DFT results

marcasite-type RuP2 in Pnnm by WC (remark: doubtful) → hole effective mass (harmonic mean over directions) 0.257 m_0